First-principles data

When one O2 molecule on free-standing monolayer h-BN with a ten-atom hole (two fused rings) whose 8 rim atoms each carry one H (the relaxed defect's two sides differ, and one is called the upper, in its physisorption well on the upper side) is calculated with r²SCAN+rVV10 (remark: the molecule can also react with the sheet), the largest displacement of an atom of the sheet is 0.41 Å and the net spin moment is 2 μB.